{"formula": "GaAlP2", "sg": "C2", "case": "In on the Al site (In_Al) (site 2 of 3), 1-in-9 replacement", "xc": "DFT (LDA)", "remark": "doubtful: it includes the strain energy of another functional's geometry", "energy of substitution [eV]": 0.98}
{"formula": "beta-PbO2", "sg": "P42/mnm", "case": "(001) surface, 5.1 Å film", "xc": "DFT-r2SCAN", "ionisation energy [eV]": 6.61}
{"formula": "Ru4Pt3", "sg": "I4/mmm", "case": "neutral Ru-on-Pt antisite (Ru_Pt) (next to 8 Pt and 4 Ru), Ru-rich limit, 35-atom supercell", "xc": "r²SCAN+D3(BJ)-ATM", "remark": "doubtful: it includes the strain energy of another functional's geometry", "defect formation enthalpy ΔH_f [eV]": 0.38}
{"formula": "Rh2Ge", "sg": "Pnma", "case": "(100)-oriented surface, 8.1 Å thick film", "xc": "PET-OMat-S (machine-learned potential)", "surface energy σ [J/m^2]": 1.72}
{"formula": "SrTl3", "sg": "Pm-3m", "case": "(111)-oriented surface, 14.1 Å thick film", "xc": "DFT-HSE06", "remark": "doubtful: it includes the strain energy of another functional's geometry", "surface energy σ [J/m^2]": 0.39}
{"formula": "MgIn2SeSTe2", "sg": "P1", "xc": "DFT (LDA)", "ΔH_f [eV/atom]": -0.61}
{"formula": "Ta2NbWS8", "sg": "P3m1", "case": "neutral Nb vacancy, 48-atom cell", "xc": "r²SCAN+SOC", "electronic density of states near the Fermi level (within about 0.4 eV) [states/eV per atom]": 0.440}
{"formula": "BaFeSi3", "sg": "I4mm", "case": "(100)-oriented surface, 10.6 Å thick film", "xc": "DFT-HSE06", "net spin moment [μB/atom]": 0.45}